Computed values

RPBE gives the (110) surface of ZrSSe [Imma] (thickness t = 10.7 Å) a calculated minimum direct band gap of 0.654 eV. r²SCAN gives the (100) surface of ordered Si0.5Sn0.5 [Pmma] (H-terminated 16.6 Å slab) a calculated minimum direct band gap of 1.012 eV. HSE06@PBE predicts that the (001) surface of rock-salt BaO [Fm-3m] (thickness t = 16.8 Å) has a calculated minimum direct band gap of 3.435 eV. Measurements on bulk BaO (NaCl type, Fm-3m) find a smallest direct gap of 3.98 eV (single crystal, 2 K, direct gap at X point). r²SCAN predicts that the (100) surface of CsBaI3 [Pnma] (thickness t = 9.1 Å) has a calculated minimum direct band gap of 4.170 eV. LDA predicts that the (010) surface of ordered In0.2Ga0.8P0.6As0.4 [Cm] (thickness t = 4.0 Å) has a calculated minimum direct band gap of 1.774 eV. GGA-PBE gives the (001) surface of BaLa2ZrO6 [P21/c] (thickness t = 6.0 Å) a calculated minimum direct band gap of 3.061 eV. HSE06@PBE predicts that the (110) surface of LiMgAs [F-43m] (6.6 Å film) has a calculated minimum direct band gap of 1.964 eV. HSE06@PBE predicts that the (0001) surface of alpha-quartz GeO2 [P3121] (9.6 Å film) has a calculated minimum direct band gap of 5.146 eV. Measurements on bulk GeO2 (hexagonal, quartz type, P3121) find a band gap of 6.6 eV. HSE predicts that the (001) surface of alpha-cristobalite-like CO2 (thickness t = 4.2 Å) has a calculated minimum direct band gap of 7.429 eV. HSE06@PBE gives the (0001) surface of rhombohedral In2O3 (thickness t = 9.7 Å) a calculated minimum direct band gap of 2.810 eV. Measurements on bulk In2O3 (cubic, Ia-3) find a band gap of 2.8 eV. GGA-PBE predicts that the (11-20) surface of ordered InP0.5Sb0.5 [R3m] (thickness t = 4.4 Å) has a calculated minimum direct band gap of 1.654 eV. GGA-PBE gives the (11-20) surface of NaGeN [P63mc] (thickness t = 6.2 Å) a calculated minimum direct band gap of 0.892 eV. LDA predicts that a 2D sheet of ordered InSe0.5S0.5 [P63mc] (1L) has a calculated minimum direct band gap of 1.633 eV. HSE06@PBE gives the (001) surface of orthorhombic BaCl2 [Pnma] (thickness t = 9.4 Å) a calculated minimum direct band gap of 6.570 eV. LDA predicts that the (100) surface of tetragonal YOCl [P4/nmm] (thickness t = 9.8 Å) has a calculated minimum direct band gap of 4.562 eV. PBE+D3(BJ) gives ordered AlTe0.5Se0.5 [R3m] a calculated minimum direct band gap of 1.296 eV.